Simulation summary

Mg$_{4}$N$_{2}$S (space group Pnma, no. 62) by r²SCAN+rVV10 -> mean atomic volume 13.0 Å³ per atom